hybrid DFT (HSE06) gives a (101̄0)-oriented surface of CaCu₂Ge (calcium copper germanide) (P6₃/mmc) (7.1 Å thick layer) a work function of 3.22 eV. hybrid DFT (HSE06) gives a neutral Zr vacancy (8-fold site) in Zr10Ga3Sb3 (P-62m) (32-atom cell) an electronic density of states near the Fermi level (within about 0.4 eV) of 0.468 states/eV per atom. r2SCAN+D3(BJ) predicts that a neutral S antisite on the Se site (site 2 of 6) in Sn₃GeS₂Se₆ (P3m1) (36-atom supercell, elemental reference states) has a ΔE_f of -0.27 eV. DFT (PBEsol) gives intermetallic Ta₂Pt(101) (I4/mcm) (12.0 Å thick layer) a work function of 4.59 eV. DFT (r2SCAN) gives a (001)-oriented surface of UWC₂ (uranium tungsten carbide) (Pnma) (5.5 Å thick layer) a surface formation energy of 3.16 J m-2. AM05 gives a neutral Zn-on-Sn antisite in ZnSnSi2O7 (C2/c) (44-atom cell) a total magnetic moment per cell of 1.998 μB and a maximum local spin moment of 0.232 μB. DFT (PBEsol) gives AgTl2AsSe4 (P1) a lattice parameter along the a axis of 6.421 angstrom, a b-axis lattice constant of 6.456 angstrom and a c lattice constant of 6.459 angstrom. PET-OMat-S (machine-learned potential) predicts that Hf at the Bi position in SrAgBiSe₃ (strontium silver bismuth selenide) (P2₁/m) (sublattice concentration 1/4) has a substitution energy E_sub of -2.17 eV. DFT (r2SCAN) gives CuCoS₂ (copper cobalt sulfide) (R3̄m) a hole conductivity effective mass (directional harmonic mean) of 0.924 m_0. hybrid DFT (HSE06) predicts that a (010)-oriented surface of ZrTiTe₃ (zirconium titanium telluride) (P2₁/m) (9.5 Å thick layer) has a calculated bandgap energy of 0.00 eV. hybrid DFT (HSE06) predicts that intermetallic SrScIn(100) (P4/nmm) (12.3 Å thick layer) has a CBM depth below vacuum of 3.14 eV. hybrid DFT (HSE06) gives Ge₂Si₇C (R3m) a calculated bandgap energy of 0.00 eV.